Simulation summary

compound  symmetry  system  method  remark  formation energy from the elements [eV atom⁻¹]
ordered Cd$_{0.75}$Zn$_{0.25}$Se  I$\bar{4}$2m  -  DFT-PBEsol  -  -0.6
intermetallic HfZr$_2$Ga$_2$  P4/mbm  -  DFT-r2SCAN  -  -0.6
Ca$_4$Cd$_3$CuO$_8$ (calcium cadmium copper oxide)  I4/mmm  -  DFT-PBEsol  -  -1.8
SrCoTeO5  C2/c  -  r2SCAN+rVV10  doubtful: it includes the strain energy of another functional's geometry  -1.8
Pt$_4$S$_2$Se$_3$Te$_3$  Pm  -  vdW-DF3-opt2  doubtful: it includes the strain energy of another functional's geometry  -0.4
Ba$_2$GeNAs  P2$_1$/m  -  PET-MAD-S 1.6 (machine-learned potential)  -  -0.9
Hg$_3$SSe$_2$  Cc  -  PET-OMAD-S (machine-learned potential)  -  -0.2
intermetallic BaCaZnIn  F$\bar{4}$3m  -  DFT-HSE06  doubtful: it includes the strain energy of another functional's geometry  -0.3
Zr$_3$N$_2$ (zirconium nitride)  R3m  -  DFT-r2SCAN  -  -1.5
HfCuSiAs  P4/nmm  -  DFT-r2SCAN  -  -0.6
intermetallic Ti$_3$In$_3$Al$_2$  P$\bar{6}$2m  -  DFT-PBEsol  -  -0.2
InAl$_4$As$_2$Sb$_3$  Cm  -  r2SCAN+SOC  doubtful: it includes the strain energy of another functional's geometry  -0.4
In$_3$Ge (indium germanide)  I4/mmm  -  r2SCAN-L  -  0.1
intermetallic Hf$_2$TiRu$_4$Al  Pmmm  -  MACE-MPA-0 (machine-learned potential)  -  -0.8
NiGe$_4$ (nickel germanide)  P4/nbm  -  SevenNet-0 (machine-learned potential)  -  0.0
intermetallic ScZr$_2$Zn$_6$  P6/mmm  -  DFT (LDA)  doubtful: it includes the strain energy of another functional's geometry  -0.4
Li$_3$Al$_2$GaS$_6$ (lithium aluminum gallium sulfide)  Cm  -  DFT (LDA)  -  -1.2
intermetallic Ti$_2$Mo$_3$  R$\bar{3}$m  -  PET-OMat-S (machine-learned potential)  -  -0.1
MgHg$_3$SeTe$_3$  Pmm2  -  MACE-MPA-0 (machine-learned potential)  -  -0.4
intermetallic PtIn$_2$  Fm$\bar{3}$m  -  DFT (LDA)  doubtful: it includes the strain energy of another functional's geometry  -0.4
BaCaZnNSb  P21/m  -  DFT-PBEsol  -  -0.8
intermetallic Ti$_2$Au$_3$  P4/nmm  -  DFT-PBEsol  -  -0.5
CuAs2Se  P3m1  sheet, 1 layer  r2SCAN+D3(BJ)  -  0.1
At$_2$Br  C2  -  rev-vdW-DF2  doubtful: it includes the strain energy of another functional's geometry  -0.4